## Rb6TeSF2 [Fm-3m]
DFT (PBEsol) results
remark: doubtful: the cell and its end members may not have kept one structure
mixing energy relative to Rb3TeF and Rb3SF in the Pm-3m structure: 7.138 meV/atom